First-principles data

According to r2SCAN, Be<sub>4</sub>MnRu (F-43m) has a density of 5.68 g/cm³, an energy above competing phases of -67 meV/atom, a cohesive energy of 4.52 eV/atom and a states at Fermi level of 0.24 per eV per atom. According to r2SCAN, AlGeTc (I4mm) has a density of 7.75 g/cm³, an energy above competing phases of -91 meV/atom and a cohesive energy of 5.04 eV/atom. Experiment gives Tl4P2O7 (monoclinic) a density of 6.786 g/cm³ (293 K). According to r2SCAN, Tl4P2O7 (P-3m1) has a density of 7.56 g/cm³, an energy above competing phases of 11 meV/atom and a cohesive energy of 4.48 eV/atom. According to r2SCAN0, ordered Ca<sub>3</sub>Mg<sub>0.875</sub>Hg<sub>0.125</sub>O<sub>4</sub> (Fmmm) has a density of 3.77 g/cm³ and an energy above competing phases of 92 meV/atom.